compound	symmetry	system	functional	remark	result
hexagonal Cu2Si	P-62m	point defect Vac_Cu⁰ (12-fold site), Si-rich environment, 27 atoms per supercell	HSE06 hybrid DFT	doubtful: it includes the strain energy of another functional's geometry	defect formation energy 0.3 eV
rhombohedral NiAg2Cu4 (11-20)	R3m	4.0 Å slab	r2SCAN+rVV10	-	work function Φ 4.4 eV
Ta2CoAl3	R-3m	Hf substituting for Ta, 1 in 8	vdW-DF3-opt2	-	DOS within ~0.4 eV of EF 0.788 states/eV per atom
orthorhombic Ir6CoGa5 (001)	Immm	19.1 Å slab	DFT-LDA	doubtful: it includes the strain energy of another functional's geometry	surface energy σ 1.7 J m-2
hexagonal Nb5Si3 (pentaniobium trisilicide)	P63/mcm	vanadium atom occupying a Si lattice site, 1 in every 12 substituted	GGA-PBEsol	-	substitution energy E_sub 2.6 eV
WNi2	P6/mmm	(10-10) surface, 10.5 Å film	WC	doubtful: it includes the strain energy of another functional's geometry	surface energy σ 3.0 J m-2
orthorhombic Ru5PdGa6	Immm	-	r2SCAN meta-GGA	-	ΔHf -0.4 eV atom⁻¹
tetragonal RhCoNiAl	I-4m2	point defect Vac_Ni⁰, 32-atom simulation cell	GGA-PBEsol	-	DOS within ~0.4 eV of EF 1.182 states/eV per atom; spin polarization ratio near the Fermi energy -42.65 %; highest spin moment of any atom 1.281 μB
tetragonal In4SbSe3	I4/mmm	point defect Sb_Se⁰ (site 2 of 2), supercell size: 32 atoms, reference: pure elements	GGA-PBEsol	-	defect formation energy 0.9 eV
tetragonal Ti3W2Zn (110)	P4/mmm	6.7 Å slab	GGA-PBEsol	-	surface energy σ 2.4 J m-2
monoclinic RuBiSb (100)	P21/c	11.4 Å slab	r2SCAN meta-GGA	-	mean nearest-neighbor separation 2.612 Å; slab thickness between the outermost nuclei 9.657 Å; minimum interatomic distance 2.532 Å
SnGe2Se2Te	Cmc21	(110) surface, 17.1 Å film	GGA-PBEsol	-	surface energy σ 0.1 J m-2